Computed values

OsHBrCl5 (space group Cm) by HSE06+D3 -> avg. NN distance (Br) 2.200 Å, avg. NN distance (Cl) 2.081 Å
Rb2TeBr3ClI2 (space group Cm) by r2SCAN -> avg. NN distance (Br) 2.720 Å, avg. NN distance (Cl) 2.563 Å
W2O3Br4 (space group C2/m) by r²SCAN+rVV10 -> avg. NN distance (Br) 2.557 Å
SnAl2I2Br4 (space group P1) by HSE06+D3 -> avg. NN distance (Br) 2.349 Å